DFT results

Formula  Symmetry  System  Method  Density of states within about 0.2 eV of the Fermi level [states/eV per atom]
C3Nb2Ta2Ti2  C2/m  +1.5% equibiaxial strain in (001)  LAK  0.472
MgAg2Sn  P4/mmm  -  DFT-r2SCAN  0.302